Computed values

At the rev-vdW-DF2 level, Sn in place of one Si atom 1.9 Å below the Si-terminated NbSi2(10-12) surface shows a height of Sn above the clean surface's top atoms of -1.80 Å, a displacement of Sn from the lattice site of 0.10 Å, a distance from Sn to the nearest Si of 2.66 Å, a distance from Sn to the nearest Nb of 2.68 Å, a Bader charge of Sn of -0.17 e and a largest displacement of a host atom of 0.41 Å.

At the r2SCAN+rVV10 level, the reaction Si-C + HF → Si-F + H-C of one molecule with one Si-C bond in amorphous SiOCN with 11% H (modelled as Si40O40N18C10H14) (at one 1.88 Å bond picked as typical, with the attacked Si bonded to 2 O, 1 N and 1 C, and the leaving C to 2 H and 2 Si at angles of 106°, 106° and 129° to the bond) (remark: not checked against measurements; the glass is a bond-switching model) shows an energy of the molecule beside the bond before it reacts (relative to the free gas and the empty glass) of -0.43 eV.

According to ωB97M-V//ωB97X-D3(BJ), the gas-phase dissociative electron attachment e⁻ + SiH2(OSiMe3) → SiH2 + OSiMe3⁻ (remark: not checked against measurements) has a thermochemical threshold energy at 0 K of 1.46 eV.

According to RPBE//rev-vdW-DF2, the reaction Al(CH3CH(CH2)CH3)(CH3)* → Al(CH3CH(CH2)CH3)* + CH3* on Al-terminated γ-TiAl(110) (remark: the top lies below the separated reactants or products) has an activation barrier from the adsorbed reactant of -0.03 eV.

At the rev-vdW-DF2 level, Ru(CH3)(CO) adsorbed on the Ru(0001) surface (remark: some starts fell apart, so it may be short-lived) shows a net Bader charge on the adsorbate of -0.29 e, a work function change on adsorption (one adsorbate per 1.02 nm²) of -0.06 eV and a highest harmonic wavenumber of the adsorbate of 2984 cm-1.

According to LAK ΔSCF on r2SCAN geometries, a Ti atom (bonded to 2 O at 1.86 to 2.00 Å and 5 N at 2.10 to 2.42 Å; bonded to the added O; in the electrode's outer plane) at interstitial O (1.9 Å into the amorphous ZrO2 from the electrode's outer plane) in a stack of TiN(001)/a-ZrO2/TiN(001) (+5.2 O/nm²) (remark: atoms' shifts narrowly missed their lab check; one small model of the interface; includes a wider rearrangement of the stack) has a core-level Ti 2p3/2 binding energy (from the Fermi level, calibrated to one measured line) of 456.14 eV and a core-level Ti 2p binding-energy shift (relative to the mean line inside the electrode without the defect) of 1.18 eV.

According to PBEsol (partly with r2SCAN force constants) + T-matrix and Boltzmann transport, Ca on Si's site in 3C-SiC in F-43m (charge +1, 3 unpaired electrons, no free-carrier scattering) (remark: the same calculation in r2SCAN missed its lab check on dopants that give free carriers; the defect's scattering is probably a little low; leaves out scattering by the defect's spin or reorientation; may not be converged in the phonon mesh; from a small supercell, whose images affect the defect strongly) has a threshold defect concentration (lowering the lattice thermal conductivity at 300 K by 10%) of 1.8e+18 cm⁻³ and a threshold defect concentration (lowering the lattice thermal conductivity at 300 K by 50%) of 4.5e+19 cm⁻³.

According to B2GP-PLYP-D3(BJ)//ωB97X-D3(BJ), the gas-phase dissociative ionization e⁻ + Sb(iPr)Cl2 → SbCl2⁺ + iPr + 2 e⁻ (remark: not checked against measurements) has a thermochemical threshold energy at 0 K of 10.56 eV.